Within DFT-r2SCAN, rhombohedral TiVC2 (R-3m, no. 166) (face: (0 0 1), rich: C) is found to have a surface formation energy of the most stable termination of the (001) facet at the upper limit of the carbon chemical potential of 3.23 J m⁻² and a work function of the energetically preferred (001) termination in the carbon-rich limit of 4.60 eV.

Within DFT-r2SCAN, tetragonal Hf2Zr2C3 (P4/mmm, no. 123) (face: (0 0 1), rich: C) is found to have a surface formation energy of the most stable termination of the (001) facet at the upper limit of the carbon chemical potential of 1.69 J m⁻² and a work function of the energetically preferred (001) termination in the carbon-rich limit of 3.67 eV.